Simulation summary

Calculations on Pd3PtAl3Ge (R3) with DFT-r2SCAN yield an enthalpy of formation of -0.82 eV/atom.
Calculations on CdTh(PO4)2 (P-1) with DFT-r2SCAN yield an enthalpy of formation of -2.79 eV/atom.